First-principles data

At the ωB97X-D3(BJ) level, the gas-phase formation of CrH(O)2Cl and SiH3SiH2Cl from CrO2Cl2 and Si2H6 via ligand exchange (remark: a species has a lower, rearranged form) shows a r(Cr–H) for the bond formed in the first product of 1.55 Å, a Cr–H Mayer bond order in the first product (new bond) of 0.83 and a Hirshfeld charge q(Cr) in the first product of 0.69 e.